DFT results

We ran HSE06 ΔSCF on r2SCAN+rVV10 geometries on a Mo atom (bonded to 6 C) of intact adsorbed Mo(CO)6 on HfO2(-111) (monoclinic, hydroxylated, 2.3 terminal OH nm⁻² + 2.3 bridging OH nm⁻²) (adsorbate coverage of 0.76 per nm²) (remark: its lab check passed, but had no case like this; its calibration, in a metal, may not carry over; a bond of the surface opens; less sure for a transition metal in a compound) and found that its core-level Mo 3d5/2 binding energy (from the vacuum level of the adsorbate-free surface, calibrated to one measured line) is 233.31 eV.